Calculated properties

crystal; case; theory; remark; nearest-neighbour distance dNN of Re (neighbour: Se), charge +1 [Å]; magnitude of the Re displacement from its lattice site for defect charge +1 [Å]; nearest-neighbour distance dNN of Re (neighbour: Ge), charge 0 [Å]; magnitude of the Re displacement from its lattice site for defect charge 0 [Å]; nearest-neighbour distance dNN of Re (neighbour: Ge), charge -1 [Å]; magnitude of the Re displacement from its lattice site for defect charge -1 [Å]
orthorhombic GeSe; Re_Ge; HSE06; this charge state isn't settled; 2.51; 0.92; 2.51; 1.01; 2.47; 1.00